DFT results

Compound; Case; Method; Remark; Result
near-interfacial H_i defect in an a-Y2O3/a-SiO2 stack; 3.8 Å from interface 1 in a-Y2O3, bonded to 1 O for q = +2 and to 3 Y for q = -1; DFT-HSE06; "one site in one model; includes a wider rearrangement of the stack; the H stays a proton, with its electrons on the stack's own atoms; not converged with the cell's size; a charge may be bound only by the small cell; its depth differs with its charge; this method missed its lab check"; effective correlation energy U (charge +1) 3.45 eV
O vacancy near the interface of amorphous SiO2 on monolayer MoS2; distance to interface 1 = 6.1 Å, in a-SiO2, Si coordination number 2; HISS; "one site in one model; the same calculation in HSE06 missed its lab check"; effective correlation energy U (charge +1) -0.57 eV
nitrogen vacancy (V_N) in the vicinity of the Al2SiO5/GaN(0001) interface; 3.5 Å deep in GaN from interface 2, the N-polar (000-1) face of GaN in contact with Al2SiO5, 4-fold Ga coordinated; TASK; "one site in one model; the same calculation in HSE06 missed its lab check"; effective correlation energy U (charge 0) -0.30 eV
interstitial O at the interfaces of SiO2 on both polar surfaces of GaN; 0.2 Å into the GaN from interface 1, the Ga face, (0001), of GaN against SiO2, bonded to 4 Ga at charge +2, bonded to 3 Ga at charge -2; DFT-r2SCAN; "one site in one model; includes a wider rearrangement of the stack; the defect moves or rebonds away from this site; not converged with the cell's size; its depth differs with its charge; the same calculation in HSE06 missed its lab check"; effective correlation energy U (charge 0) 0.55 eV